Calculated properties

Calculations on GaAl2As3 [I-4m2] (+1.2% biaxial strain in the (110) plane) with PBEsol+D3 yield a computed lowest direct band-gap energy E_dir of 1.236 eV. With r2SCAN meta-GGA, we obtain for Al3 Sr2 Zn1 [R-3m, rhombohedral] a DOS within ~0.2 eV of EF of 0.520 states/eV per atom, a directionally averaged bare plasma frequency of 5.452 eV, an in-plane Drude plasma frequency of 5.636 eV, a Drude plasma energy ħω_p along the c axis of 5.064 eV, a bulk resistivity × MFP, directional mean of 12.51 10⁻¹⁶ Ω m² and a ρ0 × λ (∥ c) of 14.78 10⁻¹⁶ Ω m². With LDA+U, we obtain for ordered ZnS0.75Te0.25 [R3m, rhombohedral] a cell volume per atom of 19.8 Å³ per atom. With HSE06 hybrid DFT, we obtain for ordered Sc0.2In0.6Ga0.2N [R3m, rhombohedral] a cell volume per atom of 14.4 Å³ per atom. Calculations on Al1 Au2 Cd1 [Cm, monoclinic] with r2SCAN meta-GGA yield a mean distance between the cadmium site and the 13 closest atoms of 3.023 Å. With GGA-PBEsol, we obtain for Ir2CuAl [P4mm] a bulk resistivity × MFP, directional mean of 8.928 10⁻¹⁶ Ω m², a (ρλ)_ab of 6.420 10⁻¹⁶ Ω m², a ρ0 × λ (∥ c) of 40.80 10⁻¹⁶ Ω m², a polycrystalline Poisson's ratio ν (Hill average) of 0.320, a vL (polycrystal) of 5.028 km s⁻¹ and a S-wave velocity of the polycrystalline material of 2.586 km s⁻¹. With HSE06 hybrid DFT, we obtain for IrNi2InC [P4/mmm] a computed energy band gap of 0.00 eV. With HISS, we obtain for ordered GdCoSi1.5Ge1.5 [C2, monoclinic] a cell volume per atom of 16.2 Å³ per atom. Calculations on Be3 Hg1 Se3 Te1 [P3m1, trigonal] with r2SCAN+rVV10 yield a DOS within ~0.2 eV of EF of 0.344 states/eV per atom. In the lab, Sb4 Sn1 Te7 (P-3m1) shows a formation enthalpy of -202.4 kJ/mol, or -0.1748 eV/atom (298 K, EMF measurements). With r2SCAN+rVV10, we obtain for Sb4 Sn1 Te7 [P-3m1, trigonal] a formation energy of -0.16 eV atom⁻¹. With r2SCAN+D3(BJ), we obtain for NbMoS3Se [P3m1] (+1.5% uniaxial strain along [11-20]) a strain averaged over the two transverse directions of -0.327 %. Calculations on PbBiO2F [P21/m] with GGA-PBEsol yield a length of lattice vector a of 6.565 Å, a unit cell dimension b of 3.839 Å, a c lattice constant of 7.685 Å, a ρ of 8.568 g/cc, an average nearest-neighbour interatomic distance of 2.358 Å and a ∠(a, c) of the conventional cell of 110.8 deg.